Simulation summary

According to r²SCAN+rVV10, the reaction GeH4(g) + H* → GeH3* + H2(g) (exchange with a surface group; the molecule's H atom bonds to the surface group's H atom, and the rest of the molecule stays on the surface) at a surface N adatom on H-covered AlN(0001)-2×2 with N adatoms (1.00 nm² cell) (remark: not checked against measurements; the product isn't quite the equation's) has a barrier for the back reaction of the adsorbed products of 0.26 eV.